tetragonal LuBi$_{2}$O$_{4}$Cl in P4/mmm, No. 123, at the lattice parameters of SmBi$_{2}$O$_{4}$Cl by PBEsol → calculated bandgap 1.1 eV
SnBr3 in C2/m by HSE06+D3 → calculated bandgap 3.2 eV
orthorhombic Ba$_{2}$GeO$_{4}$ in Fddd, No. 70 by r²SCANh → calculated bandgap 5.1 eV
hexagonal HfCuP in P-6m2, No. 187 by LDA (VWN) → calculated bandgap 0.0 eV